Computed values

Crystal & Symmetry & System & Functional & Remark & Result \\
\hline
In2TeSe & #164 & two-dimensional structure, 1 layer & HSE06+D3 & - & electron band mass 0.18 mₑ \\
Au12In3Sb & #42 & - & PBEsol & - & average DOS within approximately ±0.4 eV of the Fermi level 0.304 states/eV per atom \\
Hf2VN2 & #12 & - & PBEsol & - & formation enthalpy -1.5 eV/atom \\
MoFe4 & I4/mmm & (001) surface, 14.5 Å film & TASK & doubtful & average DOS within approximately ±0.2 eV of the Fermi level 0.647 states/eV per atom; spin polarisation in the vicinity of the Fermi level -34.76 %; highest spin moment of any atom 3.314 μ_B \\
CaRhAsF & #129 & neutral V_{As} center, 32-atom cell & r2SCAN & - & mean outward relaxation of the nearest neighbours around the defect 0.016 angstrom; maximum host-atom displacement 0.062 angstrom \\
Mg3HfZr12 & #123 & - & HSE06 & - & average DOS within approximately ±0.4 eV of the Fermi level 0.857 states/eV per atom \\
Au2Sb & #194 & Sn_{Sb} center, 1 in 8 & rMS-RPBEl & - & average DOS within approximately ±0.4 eV of the Fermi level 0.369 states/eV per atom \\
IrGaAl4(010) surface & #141 & 10.5 Å film & rev-vdW-DF2 & - & average DOS within approximately ±0.2 eV of the Fermi level 0.389 states/eV per atom \\
Cu2MnGeS4 & #121 & Hg_{Cu} center, 1 in 8 & r2SCAN & - & ΔE_sub 1.7 eV \\
MoCu3Se4 & #215 & neutral Cu_{Se} center, 32-atom cell & HSE03 & - & average DOS within approximately ±0.4 eV of the Fermi level 0.471 states/eV per atom \\
HfNi7As2 & I4/mmm & (100) surface, 3.7 Å film & HSE06 & - & average DOS within approximately ±0.2 eV of the Fermi level 0.171 states/eV per atom \\
Y3AlC3 & Pmma & B substituting for C (next to 1 Al), 1 in 12 & HSE06 & - & ΔE_sub 1.0 eV \\
BaNiGa2(10-10) surface & #166 & 7.2 Å film & r2SCAN & - & average DOS within approximately ±0.2 eV of the Fermi level 0.750 states/eV per atom \\
TiRh3In2 & Cmmm & - & TM & - & average DOS within approximately ±0.4 eV of the Fermi level 0.492 states/eV per atom \\
Ta3VMn4Co8 & #221 & - & r2SCAN & - & formation enthalpy -0.3 eV/atom \\
Y2NiZn & #225 & - & WC & - & formation enthalpy -0.4 eV/atom \\
Fe5Ni7 & #12 & - & HSE06 & - & calculated band gap 0.0 eV \\
UPtGa & P-62m & - & HSE06 & doubtful: it includes the strain energy of another functional's geometry & formation enthalpy -1.1 eV/atom \\
Ca3Pd2 & #127 & - & MS0 & - & average DOS within approximately ±0.4 eV of the Fermi level 0.432 states/eV per atom \\
orthorhombic perovskite yttrium indium oxide & - & - & r2SCAN+D3(BJ) & - & formation enthalpy -2.9 eV/atom \\
cadmium pyrotantalate & #12 & - & SevenNet-0 (machine-learned potential) & - & formation enthalpy -2.3 eV/atom \\
scheelite-type barium tungstate & - & Rb_{Ba} center, 1 in 4 & EV93 & - & calculated width of the largest electronic gap close to E_F 4.950 eV; calculated HOMO-LUMO gap 0.000 eV \\
GaAl2P3 & #186 & neutral V_{P} center (next to 4 Al), 36-atom cell & PBEsol & doubtful: the moment doesn't fit the electron count, so bands are partly filled on this k-mesh & calculated width of the largest electronic gap close to E_F 0.743 eV; calculated HOMO-LUMO gap 0.000 eV \\
Ti5Nb5Si6 & #8 & - & MGGAC & - & average DOS within approximately ±0.4 eV of the Fermi level 0.716 states/eV per atom \\